Simulation summary

HSE06 run on beta-Si3N4 in P63/m, #176, hydrogen interstitial (remark: a lower state may be missing) finished: most positive stable charge = 1 e, lowest stable net charge = -1 e
r²SCAN with HSE06 band edges run on wurtzite AlN in P63mc, K on Al's site (remark: a further charge may be stable) finished: most positive stable charge = 0.00 e, lowest stable net charge = -2 e
DD-RSH-CAM run on alpha-As2Se3, tantalum interstitial (remark: a lower state may be missing; a further charge may be stable; this method missed its lab check) finished: most positive stable charge = 4 e
HSE06 run on orthorhombic GeSe, substitutional chlorine on the selenium site (remark: this method missed its lab check) finished: most positive stable charge = 1 e, lowest stable net charge = -1 e
r²SCAN with HSE06 band edges run on ferroelectric LiNbO3 in R3c, Si on Li's site (remark: a further charge may be stable) finished: most positive stable charge = 3 e, lowest stable net charge = 1 e
r²SCAN with HSE06 band edges run on AlAs, substitutional lithium on the aluminum site (remark: a further charge may be stable) finished: most positive stable charge = 0.00 e, lowest stable net charge = -2 e
DD-RSH-CAM run on low quartz (SiO2), substitutional lead on the silicon site (remark: a charge may not be stable; the carriers may be the host's own; a further charge may be stable) finished: most positive stable charge = 2 e
HSE06 run on hexagonal La2O3, substitutional silicon on the oxygen site, site 2d, coordinated by 4 La and 3 O at 2.60 Å on average finished: most positive stable charge = 6 e, lowest stable net charge = -2 e
r²SCAN with HSE06 band edges run on rhombohedral Pb2ZrTiO6 in R3m, #160, hydrogen interstitial (remark: a lower state may be missing) finished: most positive stable charge = 1 e, lowest stable net charge = -1 e
HSE06 run on zinc-blende Ge0.5Si0.5 in F-43m, #216, substitutional sodium on the germanium site (remark: a further charge may be stable) finished: most positive stable charge = 0.00 e, lowest stable net charge = -2 e
DD-RSH-CAM run on B-Ta2O5 in C2/c, #15, substitutional lead on the tantalum site (remark: the carriers may be the host's own; a charge may not be stable; this method missed its lab check) finished: most positive stable charge = 1 e
DD-RSH-CAM run on cubic Dy2O3, substitutional sulfur on the oxygen site (remark: a further charge may be stable) finished: most positive stable charge = 6 e
r²SCAN with HSE06 band edges run on monoclinic ZrO2 in P21/c, W on Zr's site finished: most positive stable charge = 2 e
DD-RSH-CAM run on MgO, substitutional arsenic on the oxygen site (remark: a further charge may be stable; this method missed its lab check) finished: most positive stable charge = 5 e, lowest stable net charge = -1 e
DD-RSH-CAM run on tetragonal ordered Ge0.25Si0.75 in P-4m2, #115, substitutional tantalum on the silicon site, ordered alloy, Wyckoff 2g, site coordination 2 Si + 2 Ge, d_avg = 2.38 Å (remark: this method missed its lab check) finished: most positive stable charge = 1 e, lowest stable net charge = -1 e
DD-RSH-CAM run on cubic BN, substitutional lanthanum on the boron site finished: most positive stable charge = 2 e, lowest stable net charge = 0.00 e